According to r2SCAN+rVV10, monoclinic C12H14CaN2O8 (space group C2/m) has a hole mass (at 4° from a) of 1.1 m_e, a hole mass (along b) of 1.7 m_e and a hole mass (at 4° from the normal to the ab plane) of 10 m_e. According to DFT (r2SCAN), orthorhombic CsCmNb2O7 (space group Pmc2_1) has a hole mass (along b) of 3.3 m_e and a hole mass (along c) of 5.9 m_e.